Simulation summary

GGA-PBEsol predicts that SrAl2TiO6 in C2/c, No. 15 has a minimum distance between any two atoms of 1.815 Å.